Relaxed structures from a DFT study of a C vacancy near the interface of SiO2 on the polar faces of 4H-SiC (model 3)

They can include metastable forms and reference structures, such as a clean host or a free molecule. Learned potentials proposed many of the starting structures, and made any amorphous part.

A periodic cell (C90H8O62Si119, charge -4), relaxed in r2SCAN:
279
Lattice="11.0972 0 0 -0.4268 11.089 0 -0.2774 0.1456 26.3739" pbc="T T T"
C 4.113 4.503 0.59
C 3.271 7.486 0.578
C 0.027 0.056 0.728
C 8.023 0.791 0.654
C 5.016 1.529 0.682
C 1.952 2.195 0.725
C 10.123 3.015 0.712
C 7.119 3.765 0.668
C 1.148 5.228 0.72
C 6.304 6.715 0.75
C 5.503 9.642 0.659
C 9.289 5.971 0.774
C 0.327 8.178 0.778
C 8.5 8.986 0.814
C 2.409 10.416 0.811
Si 3.704 2.76 1.22
Si 9.763 1.27 1.267
Si 6.728 2.02 1.317
Si 0.723 3.507 1.329
Si 8.844 4.243 1.318
Si 5.84 4.991 1.306
Si 2.859 5.744 1.26
Si 8.021 7.204 1.338
Si 5.004 7.947 1.302
Si 4.188 10.883 1.277
Si -0.107 6.457 1.361
Si 2.033 8.662 1.368
Si 10.225 9.452 1.402
Si 7.16 10.195 1.366
Si 1.621 0.554 1.6
C 3.736 2.768 3.142
C 9.74 1.281 3.19
C 6.74 2.025 3.19
C 0.759 3.504 3.216
C 8.866 4.241 3.203
C 5.872 4.983 3.186
C 2.896 5.737 3.166
C -0.087 6.463 3.238
C 8.032 7.218 3.218
C 5.029 7.946 3.194
C 2.051 8.671 3.245
C 7.178 10.166 3.234
C 4.178 10.892 3.181
C 10.187 9.432 3.27
C 1.625 0.552 3.387
Si 6.311 0.309 3.828
Si 8.453 2.519 3.825
Si 5.458 3.256 3.813
Si 2.479 4.005 3.81
Si 10.58 4.74 3.846
Si 7.594 5.475 3.829
Si 4.607 6.22 3.82
Si 6.748 8.436 3.845
Si 3.76 9.178 3.838
Si 3.37 1.055 3.869
Si 0.329 1.801 3.896
Si 1.626 6.952 3.854
Si 9.744 7.702 3.872
Si 0.788 9.895 3.928
Si 8.895 10.658 3.864
C 6.35 0.305 5.729
C 8.488 2.523 5.729
C 5.494 3.267 5.711
C 2.511 4.01 5.717
C 10.622 4.75 5.747
C 7.633 5.487 5.726
C 4.638 6.226 5.716
C 1.659 6.961 5.748
C 6.777 8.439 5.736
C 3.788 9.182 5.738
C 3.374 1.054 5.752
C 0.369 1.802 5.778
C 9.768 7.706 5.764
C 0.805 9.916 5.8
C 8.918 10.663 5.758
Si 6.77 2.034 6.346
Si 5.918 4.992 6.342
Si 1.657 0.566 6.399
Si 9.761 1.3 6.384
Si 3.787 2.78 6.357
Si 0.808 3.526 6.384
Si 8.912 4.253 6.359
Si 2.936 5.729 6.365
Si -0.046 6.474 6.388
Si 8.056 7.209 6.37
Si 5.065 7.945 6.359
Si 2.084 8.684 6.393
Si 10.189 9.427 6.407
Si 7.203 10.16 6.365
Si 4.216 10.904 6.37
C 6.761 2.026 8.229
C 3.769 2.771 8.235
C 8.916 4.255 8.243
C 5.908 4.991 8.222
C 5.054 7.942 8.241
C 1.64 0.564 8.295
C 9.757 1.294 8.264
C 0.806 3.526 8.278
C 2.927 5.733 8.251
C -0.045 6.481 8.28
C 8.054 7.206 8.255
C 2.068 8.688 8.276
C 10.182 9.427 8.299
C 7.196 10.15 8.251
C 4.198 10.899 8.252
Si 7.197 3.762 8.844
Si -0.071 0.066 8.933
Si 8.046 0.79 8.866
Si 5.042 1.542 8.869
Si 2.08 2.292 8.925
Si 10.194 3.018 8.895
Si 4.199 4.487 8.87
Si 1.235 5.251 8.932
Si 9.345 5.985 8.894
Si 6.341 6.714 8.873
Si 3.346 7.457 8.9
Si 0.37 8.202 8.944
Si 8.477 8.921 8.919
Si 5.481 9.665 8.879
Si 2.493 10.41 8.913
C 8.041 0.774 10.735
C 7.205 3.76 10.707
C 4.195 4.466 10.729
C 6.338 6.71 10.747
C -0.086 0.069 10.842
C 5.03 1.537 10.751
C 2.077 2.294 10.834
C 10.202 3.009 10.782
C 1.248 5.259 10.836
C 9.368 5.989 10.78
C 3.333 7.475 10.77
C 8.48 8.905 10.827
C 5.475 9.66 10.752
C 2.481 10.418 10.808
C 0.368 8.219 10.865
Si 6.758 2.026 11.29
Si 8.918 4.256 11.34
Si 5.884 4.977 11.34
Si 1.633 0.57 11.446
Si 9.701 1.303 11.436
Si 8.044 7.152 11.436
Si 5.035 7.926 11.4
Si 7.177 10.139 11.387
Si 4.203 10.895 11.389
Si 3.795 2.781 11.481
Si 0.808 3.544 11.459
Si 3.009 5.741 11.485
Si -0.018 6.484 11.493
Si 2.082 8.703 11.498
Si 10.17 9.437 11.509
C 6.756 1.982 13.096
C 5.769 4.961 13.136
C 8.928 4.28 13.167
C 4.969 7.863 13.232
C 1.611 0.606 13.331
C 7.145 10.089 13.261
C 4.213 10.881 13.273
C 9.641 1.307 13.359
C 0.793 3.558 13.354
C 0.028 6.504 13.414
C 8.032 7.1 13.35
C 2.077 8.802 13.436
C 3.83 2.704 13.453
C 10.157 9.46 13.467
Si 6.341 0.324 13.756
Si 3.909 5.958 13.794
Si 6.677 8.288 13.809
Si 3.377 0.994 13.92
Si 0.27 1.828 13.856
Si 8.304 2.667 13.869
Si 5.655 3.29 13.873
Si 10.571 4.787 13.903
Si 7.453 5.266 13.869
Si 3.875 9.153 13.928
Si 9.738 7.673 14.005
Si 0.795 10.012 14.045
Si 8.781 10.653 13.982
Si 2.544 3.919 14.195
Si 1.803 7.087 14.17
C 7.159 3.711 15.111
O 6.437 0.524 15.388
O 4.654 5.956 15.384
O 6.705 8.223 15.447
O 0.059 1.845 15.475
H 9.693 7.657 15.49
O 3.391 0.8 15.562
O 10.285 4.843 15.552
O 4.221 9.145 15.587
O 8.463 10.66 15.633
O 0.948 10.234 15.71
O 2.099 3.477 15.814
O 1.582 7.398 15.835
H 7.154 3.722 16.196
Si 7.097 11.05 16.431
Si 5.536 8.695 16.451
Si 2.352 0.115 16.587
Si 0.983 2.57 16.575
Si 4.614 6.027 16.961
Si 10.532 4.856 17.133
Si 1.8 6.797 17.301
O 6.296 9.895 17.269
O 1.613 1.331 17.399
O 7.887 1.142 17.47
O 3.115 5.91 17.524
O 5.2 7.476 17.465
O -0.028 3.384 17.561
O 0.579 5.839 17.64
O 5.412 4.821 17.71
O 2.676 10.467 17.816
O 9.303 5.465 18.03
O 1.801 7.834 18.555
Si 7.55 1.65 18.934
O 6.97 3.158 18.956
Si 5.657 4.095 19.116
Si 9.597 6.251 19.438
Si 2.528 10.515 19.42
O 10.449 7.654 19.478
O 4.418 3.158 19.595
O 6.481 0.671 19.684
O 8.935 1.617 19.78
Si 0.847 8.228 19.795
O 3.786 9.618 19.939
O 1.101 9.844 19.887
O 8.137 6.655 19.994
O 3.023 0.93 20.051
O 5.924 5.213 20.259
O 10.388 5.161 20.366
O 5.845 7.863 20.514
Si 3.803 2.177 20.735
Si 6.724 6.526 20.752
Si 4.735 8.921 21.042
Si 6.231 0.593 21.295
O 1.261 7.661 21.267
Si 9.003 1.68 21.387
O 4.977 1.54 21.659
O 2.883 3.058 21.726
O 5.542 10.151 21.75
O 9.374 3.174 21.832
Si 10.32 4.479 21.826
O 10.08 0.644 21.983
O 7.553 1.231 21.977
O 3.77 8.108 22.038
O 2.723 5.702 22.073
O 7.056 6.322 22.329
Si 2.418 7.277 22.337
O 0.656 4.116 22.448
Si 2.262 4.25 22.624
O 9.602 5.548 22.775
O 8.721 9.629 23.238
Si 8.201 5.98 23.414
Si 9.474 11.052 23.44
O 1.993 7.593 23.891
O -0.151 11.028 24.093
O 2.693 4.189 24.189
O 8.619 7.277 24.252
O 8.988 0.831 24.43
Si 8.03 8.743 24.414
O 7.723 4.904 24.48
O 6.425 8.626 24.489
O 7.122 2.43 24.645
O 5.251 4.114 24.582
O 5.935 11.104 24.642
O 4.065 6.399 24.718
O 3.947 9.108 24.657
Si 3.903 4.821 25.116
Si 3.169 7.728 25.077
Si 7.564 0.993 25.195
Si 6.723 3.867 25.209
Si 5.365 9.676 25.198
Si 0.801 0.395 25.558
O 1.33 1.972 25.664
O 8.528 9.426 25.773
O 1.727 10.552 25.753
H 4.744 1.659 25.957
H 9.883 3.184 25.988
H 0.808 5.369 25.996
H 6.049 6.858 26.029
H 9.051 6.13 26.06
H 0.048 8.34 26.054

A periodic cell (C90H8O62Si119, charge -3, net moment 1 μB), relaxed in r2SCAN:
279
Lattice="11.0972 0 0 -0.4268 11.089 0 -0.2774 0.1456 26.3739" pbc="T T T"
C 4.127 4.517 0.588
C 3.285 7.502 0.577
C 0.042 0.072 0.725
C 8.039 0.807 0.652
C 5.032 1.545 0.679
C 1.965 2.208 0.728
C 10.138 3.031 0.708
C 7.135 3.781 0.664
C 1.164 5.242 0.722
C 6.32 6.73 0.744
C 5.517 9.66 0.657
C 9.305 5.987 0.769
C 0.342 8.193 0.773
C 8.516 9.002 0.807
C 2.422 10.431 0.813
Si 3.72 2.773 1.218
Si 9.777 1.285 1.262
Si 6.745 2.036 1.308
Si 0.735 3.52 1.324
Si 8.858 4.258 1.31
Si 5.855 5.005 1.297
Si 2.874 5.759 1.258
Si 8.037 7.221 1.332
Si 5.02 7.962 1.295
Si 4.202 10.9 1.273
Si -0.094 6.473 1.355
Si 2.044 8.678 1.363
Si 10.238 9.466 1.395
Si 7.176 10.209 1.359
Si 1.632 0.567 1.599
C 3.74 2.779 3.141
C 9.747 1.294 3.185
C 6.746 2.039 3.185
C 0.764 3.517 3.212
C 8.873 4.254 3.197
C 5.877 4.996 3.178
C 2.902 5.749 3.163
C -0.08 6.477 3.233
C 8.037 7.231 3.212
C 5.033 7.959 3.186
C 2.057 8.684 3.241
C 7.185 10.179 3.227
C 4.185 10.905 3.178
C 10.195 9.444 3.265
C 1.632 0.564 3.385
Si 6.316 0.319 3.826
Si 8.456 2.53 3.822
Si 5.46 3.268 3.809
Si 2.48 4.017 3.812
Si 10.584 4.754 3.845
Si 7.598 5.488 3.825
Si 4.608 6.232 3.817
Si 6.75 8.448 3.839
Si 3.763 9.19 3.839
Si 3.37 1.064 3.869
Si 0.332 1.812 3.893
Si 1.629 6.964 3.854
Si 9.748 7.714 3.869
Si 0.79 9.906 3.928
Si 8.9 10.669 3.862
C 6.337 0.31 5.723
C 3.361 1.059 5.749
C 8.473 2.53 5.722
C 5.478 3.272 5.704
C 2.497 4.016 5.713
C 10.608 4.757 5.741
C 7.617 5.492 5.718
C 4.624 6.232 5.71
C 1.645 6.968 5.744
C 6.762 8.445 5.728
C 3.775 9.189 5.734
C 0.355 1.808 5.772
C 9.756 7.712 5.758
C 0.792 9.922 5.797
C 8.905 10.669 5.752
Si 6.758 2.039 6.343
Si 5.905 5 6.339
Si 1.645 0.572 6.398
Si 9.749 1.306 6.382
Si 3.775 2.786 6.356
Si 0.795 3.534 6.383
Si 8.901 4.261 6.356
Si 2.923 5.737 6.364
Si -0.058 6.482 6.386
Si 8.044 7.215 6.366
Si 5.053 7.952 6.358
Si 2.073 8.69 6.393
Si 10.177 9.434 6.406
Si 7.191 10.167 6.362
Si 4.205 10.91 6.37
C 6.757 2.036 8.221
C 3.765 2.78 8.228
C 8.912 4.265 8.235
C 5.904 5 8.214
C 2.924 5.742 8.244
C 8.05 7.215 8.246
C 5.051 7.951 8.234
C 7.193 10.159 8.243
C 4.195 10.908 8.246
C 1.637 0.573 8.288
C 9.753 1.303 8.256
C 0.801 3.535 8.271
C -0.049 6.49 8.274
C 2.063 8.698 8.271
C 10.178 9.436 8.293
Si 7.194 3.771 8.842
Si -0.075 0.075 8.931
Si 8.043 0.799 8.862
Si 5.038 1.552 8.868
Si 2.076 2.302 8.924
Si 10.19 3.027 8.893
Si 4.195 4.496 8.868
Si 1.232 5.26 8.93
Si 9.342 5.995 8.893
Si 6.338 6.723 8.87
Si 3.343 7.467 8.898
Si 0.366 8.212 8.944
Si 8.474 8.93 8.918
Si 5.478 9.674 8.877
Si 2.49 10.419 8.912
C 8.041 0.783 10.728
C 5.03 1.547 10.744
C 7.205 3.77 10.7
C 4.195 4.476 10.722
C 6.339 6.721 10.74
C 5.475 9.671 10.746
C -0.086 0.079 10.836
C 2.078 2.305 10.828
C 10.202 3.02 10.775
C 1.248 5.27 10.83
C 9.367 6 10.774
C 3.332 7.486 10.764
C 8.479 8.915 10.822
C 2.481 10.429 10.803
C 0.368 8.229 10.86
Si 6.758 2.036 11.286
Si 8.918 4.266 11.337
Si 5.883 4.987 11.335
Si 1.632 0.58 11.444
Si 9.701 1.314 11.433
Si 8.043 7.162 11.435
Si 5.034 7.935 11.398
Si 7.176 10.148 11.385
Si 4.203 10.905 11.387
Si 3.795 2.791 11.48
Si 0.807 3.555 11.457
Si 3.008 5.752 11.483
Si -0.018 6.495 11.491
Si 2.082 8.714 11.497
Si 10.17 9.447 11.508
C 6.754 1.992 13.09
C 5.766 4.972 13.129
C 8.927 4.291 13.162
C 4.967 7.871 13.226
C 1.609 0.617 13.325
C 0.791 3.57 13.347
C 8.03 7.11 13.345
C 7.143 10.098 13.255
C 4.212 10.891 13.267
C 9.64 1.317 13.353
C 3.828 2.713 13.447
C 0.028 6.513 13.408
C 2.075 8.813 13.429
C 10.155 9.47 13.461
Si 6.34 0.334 13.754
Si 3.907 5.968 13.796
Si 6.675 8.297 13.807
Si 3.376 1.003 13.917
Si 0.269 1.839 13.853
Si 8.303 2.677 13.864
Si 5.654 3.3 13.866
Si 10.57 4.797 13.902
Si 7.45 5.276 13.863
Si 3.874 9.163 13.925
Si 9.737 7.684 14.002
Si 0.795 10.023 14.043
Si 8.779 10.663 13.98
Si 2.543 3.929 14.193
Si 1.803 7.1 14.17
C 7.155 3.722 15.103
O 6.439 0.538 15.383
O 4.659 5.964 15.378
O 6.702 8.232 15.443
O 0.057 1.858 15.47
O 10.28 4.856 15.547
H 9.693 7.668 15.485
O 3.391 0.81 15.557
O 4.219 9.158 15.58
O 8.461 10.67 15.627
O 0.95 10.245 15.705
O 2.098 3.486 15.806
O 1.581 7.411 15.829
H 7.15 3.733 16.189
Si 5.533 8.707 16.449
Si 7.097 11.062 16.429
Si 2.354 0.126 16.586
Si 0.981 2.58 16.572
Si 4.614 6.037 16.957
Si 10.53 4.868 17.13
Si 1.8 6.808 17.297
O 6.294 9.907 17.263
O 1.613 1.342 17.394
O 7.891 1.155 17.466
O 3.112 5.915 17.51
O 5.193 7.489 17.46
O -0.028 3.397 17.555
O 0.576 5.855 17.633
O 5.415 4.835 17.708
O 2.681 10.479 17.814
O 9.303 5.476 18.03
O 1.809 7.842 18.552
Si 7.557 1.665 18.929
O 6.975 3.172 18.951
Si 5.662 4.109 19.114
Si 9.604 6.264 19.435
Si 2.536 10.527 19.418
O 10.457 7.665 19.476
O 4.423 3.173 19.596
O 6.493 0.683 19.684
O 8.943 1.638 19.776
Si 0.855 8.24 19.791
O 3.795 9.629 19.936
O 1.11 9.855 19.886
O 8.148 6.667 19.999
O 3.034 0.941 20.052
O 5.932 5.226 20.259
O 10.399 5.173 20.361
O 5.853 7.876 20.517
Si 3.814 2.189 20.735
Si 6.731 6.539 20.75
Si 4.743 8.936 21.04
Si 6.242 0.606 21.293
O 1.269 7.672 21.265
Si 9.012 1.699 21.381
O 4.992 1.556 21.659
O 2.895 3.067 21.732
O 9.381 3.191 21.836
Si 10.331 4.493 21.821
O 5.549 10.165 21.752
O 10.098 0.669 21.98
O 7.568 1.237 21.979
O 3.778 8.126 22.043
O 2.736 5.716 22.08
O 7.064 6.336 22.331
Si 2.427 7.292 22.33
O 0.666 4.13 22.451
Si 2.272 4.262 22.62
O 9.619 5.565 22.773
O 8.743 9.65 23.238
Si 8.217 5.998 23.405
Si 9.495 11.075 23.431
O 2.005 7.606 23.893
O -0.13 11.052 24.09
O 2.703 4.204 24.192
O 8.635 7.293 24.252
O 9.015 0.847 24.439
Si 8.05 8.76 24.405
O 7.742 4.928 24.485
O 6.444 8.646 24.49
O 7.143 2.448 24.645
O 5.268 4.13 24.586
O 5.952 11.125 24.646
O 4.082 6.416 24.728
O 3.962 9.125 24.664
Si 3.916 4.835 25.105
Si 3.181 7.744 25.066
Si 7.586 1.01 25.186
Si 6.744 3.887 25.198
Si 5.383 9.694 25.189
Si 0.822 0.412 25.551
O 1.357 1.988 25.673
O 8.547 9.441 25.771
O 1.746 10.569 25.756
H 4.761 1.675 25.954
H 9.897 3.2 25.984
H 0.83 5.382 25.997
H 6.064 6.874 26.024
H 0.064 8.354 26.049
H 9.063 6.147 26.054

A periodic cell (C90H8O62Si119, charge -3, net moment 1 μB), relaxed in r2SCAN:
279
Lattice="11.0972 0 0 -0.4268 11.089 0 -0.2774 0.1456 26.3739" pbc="T T T"
C 4.118 4.506 0.592
C 3.271 7.493 0.572
C 0.032 0.061 0.734
C 8.029 0.796 0.657
C 5.021 1.534 0.683
C 1.953 2.197 0.735
C 10.126 3.02 0.714
C 7.126 3.771 0.669
C 1.151 5.23 0.726
C 6.307 6.719 0.749
C 5.506 9.649 0.659
C 9.292 5.976 0.778
C 0.329 8.183 0.779
C 8.504 8.993 0.815
C 2.412 10.421 0.822
Si 3.709 2.762 1.224
Si 9.766 1.274 1.269
Si 6.733 2.025 1.312
Si 0.722 3.509 1.329
Si 8.846 4.248 1.318
Si 5.844 4.994 1.302
Si 2.861 5.75 1.258
Si 8.024 7.211 1.338
Si 5.005 7.952 1.296
Si 4.192 10.89 1.279
Si -0.106 6.463 1.361
Si 2.032 8.667 1.367
Si 10.226 9.455 1.403
Si 7.163 10.199 1.366
Si 1.622 0.556 1.608
C 3.726 2.769 3.146
C 9.731 1.283 3.19
C 6.73 2.029 3.19
C 0.75 3.506 3.217
C 8.858 4.244 3.204
C 5.861 4.986 3.182
C 2.887 5.739 3.165
C -0.095 6.467 3.238
C 8.022 7.221 3.217
C 5.016 7.949 3.189
C 2.043 8.674 3.247
C 7.169 10.169 3.233
C 4.17 10.896 3.184
C 10.181 9.434 3.271
C 1.617 0.553 3.393
Si 6.3 0.309 3.832
Si 8.44 2.519 3.828
Si 5.444 3.259 3.815
Si 2.465 4.008 3.818
Si 7.581 5.478 3.831
Si 4.592 6.222 3.822
Si 6.733 8.438 3.844
Si 3.747 9.18 3.846
Si 3.355 1.055 3.877
Si 0.317 1.8 3.9
Si 10.569 4.744 3.85
Si 1.614 6.953 3.859
Si 9.732 7.704 3.873
Si 0.776 9.895 3.935
Si 8.884 10.658 3.868
C 6.317 0.3 5.729
C 8.453 2.518 5.727
C 5.457 3.263 5.711
C 2.478 4.007 5.719
C 10.59 4.746 5.744
C 7.597 5.483 5.723
C 4.603 6.224 5.715
C 1.627 6.958 5.749
C 6.742 8.436 5.731
C 3.756 9.18 5.741
C 3.343 1.052 5.759
C 0.336 1.796 5.777
C 9.737 7.702 5.761
C 0.775 9.911 5.804
C 8.886 10.657 5.758
Si 6.737 2.029 6.348
Si 5.882 4.992 6.346
Si 1.626 0.562 6.407
Si 9.729 1.294 6.386
Si 3.755 2.78 6.368
Si 0.776 3.521 6.387
Si 8.88 4.25 6.356
Si 2.904 5.728 6.373
Si -0.076 6.471 6.39
Si 8.025 7.207 6.367
Si 5.033 7.943 6.364
Si 2.055 8.678 6.403
Si 10.16 9.422 6.412
Si 7.172 10.157 6.368
Si 4.186 10.901 6.379
C 6.731 2.026 8.227
C 3.742 2.778 8.242
C 8.888 4.254 8.233
C 5.879 4.994 8.222
C 8.031 7.209 8.245
C 5.03 7.945 8.241
C 1.618 0.563 8.297
C 9.731 1.291 8.259
C 0.78 3.521 8.271
C 2.899 5.733 8.252
C -0.071 6.48 8.274
C 2.046 8.685 8.281
C 10.159 9.426 8.299
C 7.171 10.15 8.251
C 4.173 10.902 8.257
Si 7.17 3.762 8.838
Si -0.094 0.065 8.938
Si 8.02 0.792 8.866
Si 5.01 1.548 8.881
Si 2.054 2.293 8.934
Si 10.168 3.016 8.889
Si 4.166 4.497 8.891
Si 1.205 5.246 8.936
Si 9.319 5.984 8.888
Si 6.321 6.719 8.866
Si 3.323 7.452 8.913
Si 8.456 8.922 8.922
Si 5.456 9.669 8.884
Si 2.469 10.406 8.925
Si 0.347 8.199 8.951
C 8.013 0.782 10.732
C 7.178 3.761 10.695
C 6.327 6.723 10.736
C -0.105 0.069 10.843
C 4.995 1.551 10.762
C 2.053 2.297 10.842
C 10.171 3.006 10.767
C 4.164 4.493 10.753
C 1.209 5.249 10.819
C 9.333 5.988 10.764
C 3.325 7.477 10.779
C 8.464 8.912 10.828
C 5.455 9.674 10.759
C 2.459 10.413 10.815
C 0.351 8.21 10.865
Si 6.725 2.033 11.289
Si 8.893 4.255 11.324
Si 5.874 4.987 11.309
Si 9.677 1.304 11.432
Si 8.031 7.159 11.436
Si 5.03 7.938 11.381
Si 7.162 10.149 11.388
Si 4.172 10.906 11.402
Si 1.616 0.566 11.456
Si 3.76 2.816 11.501
Si 0.77 3.539 11.457
Si -0.055 6.47 11.483
Si 2.071 8.684 11.51
Si 10.163 9.434 11.516
Si 2.943 5.769 11.568
C 6.709 2.005 13.097
C 8.9 4.263 13.146
C 5.839 4.995 13.113
C 5.03 7.9 13.235
C 1.602 0.579 13.338
C 9.608 1.3 13.347
C 0.713 3.517 13.342
C 7.141 10.117 13.259
C 4.18 10.9 13.29
C -0.051 6.471 13.38
C 8.031 7.115 13.355
C 2.093 8.69 13.434
C 3.771 2.82 13.489
C 10.158 9.453 13.472
Si 6.316 0.34 13.765
Si 4.415 6.119 13.763
Si 6.727 8.342 13.821
Si 3.343 1.057 13.936
Si 0.238 1.793 13.852
Si 8.275 2.664 13.86
Si 5.628 3.324 13.884
Si 10.521 4.764 13.889
Si 7.502 5.277 13.87
Si 3.847 9.147 13.945
Si 9.74 7.665 14.005
Si 8.781 10.658 13.986
Si 1.801 6.804 14.056
Si 0.824 9.947 14.054
Si 2.355 4.053 14.24
C 7.151 3.736 15.108
O 6.437 0.549 15.391
O 4.885 5.964 15.412
O 0.016 1.776 15.469
O 10.25 4.827 15.54
H 9.7 7.647 15.489
O 6.718 8.273 15.455
O 3.371 0.848 15.572
O 4.223 9.138 15.592
O 8.458 10.671 15.632
O 1.642 7.226 15.727
O 1.002 10.181 15.714
O 1.991 3.465 15.834
H 7.154 3.739 16.193
Si 7.103 11.081 16.435
Si 5.547 8.731 16.468
Si 2.361 0.109 16.59
Si 0.907 2.516 16.585
Si 4.717 6.042 16.989
Si 10.53 4.825 17.119
Si 1.846 6.704 17.223
O 6.293 9.937 17.28
O 1.565 1.287 17.406
O 7.903 1.177 17.464
O 3.196 5.866 17.456
O 5.231 7.514 17.492
O -0.131 3.321 17.552
O 0.653 5.725 17.615
O 5.508 4.853 17.759
O 2.744 10.495 17.802
O 9.335 5.491 18.017
O 1.828 7.792 18.445
Si 7.592 1.655 18.944
O 7.026 3.167 19.006
Si 5.713 4.103 19.16
Si 9.634 6.256 19.429
O 10.504 7.642 19.441
Si 2.586 10.513 19.403
O 4.462 3.167 19.61
O 6.522 0.672 19.688
Si 0.917 8.195 19.717
O 8.982 1.6 19.781
O 1.166 9.809 19.831
O 3.837 9.608 19.924
O 8.182 6.662 20.005
O 3.07 0.922 20.052
O 5.97 5.213 20.313
O 10.416 5.163 20.362
O 5.896 7.871 20.512
Si 3.844 2.173 20.739
Si 6.772 6.537 20.768
Si 4.782 8.923 21.037
O 1.347 7.623 21.188
Si 6.271 0.595 21.297
Si 9.042 1.681 21.385
O 5.019 1.542 21.666
O 2.915 3.041 21.735
O 9.409 3.177 21.831
Si 10.352 4.484 21.821
O 5.578 10.154 21.755
O 10.117 0.649 21.994
O 7.594 1.23 21.982
O 3.823 8.105 22.037
O 2.785 5.689 22.08
O 7.103 6.356 22.349
Si 2.468 7.268 22.301
O 0.692 4.124 22.441
Si 2.297 4.243 22.619
O 9.642 5.548 22.786
O 8.734 9.635 23.246
Si 8.245 5.989 23.424
Si 9.492 11.057 23.443
O 2.017 7.595 23.855
O -0.135 11.025 24.105
O 2.711 4.183 24.195
O 8.656 7.282 24.278
O 9.013 0.837 24.444
Si 8.048 8.744 24.417
O 7.756 4.91 24.488
O 6.443 8.622 24.501
O 5.273 4.131 24.59
O 5.955 11.106 24.647
O 7.135 2.434 24.652
O 4.075 6.405 24.732
O 3.959 9.114 24.66
Si 3.916 4.825 25.11
Si 3.173 7.734 25.055
Si 7.582 0.996 25.191
Si 6.746 3.877 25.203
Si 5.38 9.678 25.192
Si 0.814 0.398 25.562
O 1.347 1.974 25.68
O 8.534 9.438 25.779
O 1.74 10.557 25.765
H 4.75 1.664 25.959
H 9.883 3.19 25.99
H 0.815 5.37 26.001
H 6.052 6.862 26.028
H 9.051 6.134 26.064
H 0.05 8.344 26.055
